At the r2SCAN level, the rhombohedral As<sub>4</sub>Ga<sub>4</sub>HgS (11-20) surface [R3m] (thickness t = 8.0 Å) shows an electron affinity χ of 3.85 eV.

According to HSE06, a neutral lanthanum antisite on the magnesium site in rhombohedral Al<sub>2</sub>LaMgPt<sub>4</sub> [R-3m] (32-atom cell, chemical potentials of the pure elements) (remark: doubtful: it includes the strain energy of another functional's geometry) has a formation energy of 2.42 eV.

According to r2SCAN+D3(BJ), P substituting for S (site 2 of 2) in HfSn4S2Se8 [P3m1] (25% P) (remark: doubtful: the cells may differ in a second way, such as a distortion that only some of them made, so their differences needn't come from the stated change) has a lattice parameter a of 3.805 Å, a cell length c of 30.18 Å, an average distance from the dopant site to its 3 nearest neighbors of 2.499 Å and a change in average atomic volume of -0.628 %.

At the PBEsol level, the tetragonal Al<sub>2</sub>Pt<sub>5</sub>Y (100) surface [I4/mmm] (thickness t = 8.1 Å) shows an E<sub>surf</sub> of 1.92 J/m².

According to PBEsol, the (100) surface of Ru4Ir5 [I4/mmm] (8.1 Å film) has a work function of 4.79 eV.

At the r2SCAN+SOC level, the (001) surface of MoAl4 [I4/m] (10.5 Å film) shows a work function of 4.47 eV.

At the HISS level, the cubic InIr<sub>2</sub>Mg (110) surface [Fm-3m] (thickness t = 4.5 Å) shows a calculated bandgap energy of 0.00 eV.

According to r2SCAN, KCdSbCl6 [P312] (remark: doubtful) has a harmonic average of the effective mass of holes over crystal directions of 5.552 m_e.

According to r2SCAN+SOC, the orthorhombic Rh<sub>5</sub>Sn (010) surface [Cmmm] (thickness t = 5.8 Å) (remark: doubtful: it includes the strain energy of another functional's geometry) has an E<sub>surf</sub> of 2.60 J/m².

At the LDA level, Co substituting for Ir in HfIrCu4 [F-43m] (1 in 4) shows a N(E) within ~0.4 eV of E<sub>F</sub> of 0.648 states/eV per atom, a spin polarization around the Fermi energy of -9.26 %, a total spin moment m<sub>s</sub> of the cell of 0.663 μB and a largest single-site spin moment (m<sub>max</sub>) of 0.614 μB.

According to LAK, Ni substituting for Fe (site 2 of 2) in Fe4Pt5Pd [P4/mmm] (25% Ni) has a N(E) within ~0.4 eV of E<sub>F</sub> of 0.719 states/eV per atom, a spin polarization around the Fermi energy of -56.43 %, a total spin moment m<sub>s</sub> of the cell of 12.91 μB and a largest single-site spin moment (m<sub>max</sub>) of 3.372 μB.

According to PBEsol, GdCoSi3 [Fmm2] has a bulk modulus B<sub>0</sub> of 132 GPa.

At the AM05 level, the trigonal AlN<sub>2</sub>Ta (11-20) surface [P3m1] (thickness t = 7.8 Å) (remark: doubtful: it includes the strain energy of another functional's geometry) shows an E<sub>surf</sub> of 1.39 J/m².

At the r2SCAN+SOC level, a neutral native selenium interstitial in rhombohedral PS<sub>3</sub>Se<sub>4</sub>Y<sub>8</sub> [R-3m] (32-atom host supercell) shows a N(E) within ~0.4 eV of E<sub>F</sub> of 0.346 states/eV per atom.

At the r2SCAN level, a substitutional strontium impurity at the calcium site in orthorhombic AlCaGa<sub>2</sub>InIr [Pmma] (substitution level 1/4) shows a N(E) within ~0.4 eV of E<sub>F</sub> of 0.252 states/eV per atom.

At the PBEsol level, the monoclinic Pd<sub>4</sub>PtTa<sub>2</sub> (100) surface [C2/m] (thickness t = 4.4 Å) shows an E<sub>surf</sub> of 2.36 J/m².

At the revTPSS level, rhombohedral HgMgTe<sub>2</sub> [R3m] (remark: doubtful: it includes the strain energy of another functional's geometry) shows a ΔE<sub>f</sub> of -0.49 eV atom⁻¹.

According to HSE06, the (110) surface of Fr2NaFeCl6 [Fm-3m] (7.3 Å film) (remark: doubtful: the result may have an error that comes from the set-up or the analysis) has a largest single-site spin moment (m<sub>max</sub>) of 4.147 μB.

At the PBEsol level, the (001) surface of V4SbSe8 [F-43m] (5.1 Å film) shows an E<sub>surf</sub> of 0.30 J/m².

At the r2SCAN level, ZrV2Ge2 [P4/mbm] shows a calculated bandgap energy of 0.00 eV.

At the PBEsol level, a substitutional scandium impurity at the titanium site in cubic CoMnPtTi [F-43m] (substitution level 1/8) shows a substitutional energy of -0.16 eV.

At the HSE06 level, a substitutional strontium impurity at the barium site in double perovskite Ba<sub>2</sub>MgO<sub>6</sub>U (substitution level 1/8) shows a calculated width of the largest electronic gap close to E<sub>F</sub> of 3.945 eV and a calculated E<sub>LUMO</sub> − E<sub>HOMO</sub> of 3.945 eV.

At the r2SCAN level, the trigonal F<sub>6</sub>InMoZn (11-20) surface [P312] (thickness t = 8.2 Å) shows a net spin moment of 0.33 μB per atom.

At the SCAN+rVV10 level, a neutral phosphorus vacancy defect in monoclinic La<sub>2</sub>PSr [Cm] (36-atom cell, chemical potentials of the pure elements) (remark: doubtful: it includes the strain energy of another functional's geometry) shows a formation energy of 4.32 eV.

At the PBEsol level, the rhombohedral Ag<sub>2</sub>Cl<sub>6</sub>Zr (11-20) surface [R-3] (thickness t = 9.9 Å) shows a calculated bandgap energy of 2.47 eV.

According to AM05, a substitutional gallium impurity at the rhodium site in tetragonal CaNRh [P4<sub>2</sub>/mmc] (substitution level 1/8) (remark: doubtful: it includes the strain energy of another functional's geometry) has a substitutional energy of 0.44 eV.

At the HSE06 level, a substitutional boron impurity at the carbon site in tetragonal C<sub>4</sub>Nb<sub>4</sub>Ti [I4/m] (substitution level 1/16) shows a N(E) within ~0.4 eV of E<sub>F</sub> of 0.303 states/eV per atom.

At the HSE06 level, a substitutional palladium impurity at the platinum site in C15 Laves phase BaPt<sub>2</sub> (substitution level 1/16) shows a substitutional energy of 0.15 eV.

According to revTPSS, a neutral chromium vacancy defect in cubic Cr<sub>2</sub>VW [Fm-3m] (32-atom host supercell) has a N(E) within ~0.4 eV of E<sub>F</sub> of 0.728 states/eV per atom.

According to HSE06, a (001) film of Co<sub>5</sub>Ni<sub>2</sub> (approx. thickness: 11 Å, orientation: {210} (parent cubic basis), substitution: Cu for outermost Co) (remark: doubtful: the run may have ended in a false, metastable or unconverged electronic or spin state) has a N(E) within ~0.2 eV of E<sub>F</sub> of 0.176 states/eV per atom, a spin polarization around the Fermi energy of 22.67 % and a largest single-site spin moment (m<sub>max</sub>) of 2.110 μB.

At the PBEsol level, a substitutional silver impurity at the palladium site in tetragonal F<sub>4</sub>Pd [I4<sub>1</sub>md] (substitution level 1/8) (remark: doubtful) shows a calculated width of the largest electronic gap close to E<sub>F</sub> of 0.321 eV.

At the r2SCAN level, the orthorhombic Ge<sub>2</sub>Si<sub>2</sub>Ti<sub>5</sub>W (100) surface [Cmmm] (thickness t = 3.5 Å) shows a N(E) within ~0.2 eV of E<sub>F</sub> of 1.122 states/eV per atom.